HfCl4 adsorbed on a full inhibitor layer of bis(dimethylamino)dimethylsilane (bound by SiMe2(NMe2)2 + H* → SiC4H12N* + C2H7N; 2.1 per nm²), less one molecule per cell, on amorphous SiO2 with 4.1 OH per nm² (1.45 nm² cell) was studied in transition-state theory on optB88-vdW//r2SCAN+rVV10 (remark: not checked against measurements; one patch of a glass that a learned potential made; the reference layer relaxed to a lower form; the slab has a lower form; with estimated vibrations), where its Arrhenius desorption activation energy of the intact molecule at 250 °C equals 1.08 eV, its log10 of the rate constant for non-dissociative desorption in s⁻¹ at 150 °C equals 5.1, its log10 of the rate constant for non-dissociative desorption in s⁻¹ at 250 °C equals 7.6 and its log10 of the rate constant for non-dissociative desorption in s⁻¹ at 350 °C equals 9.2.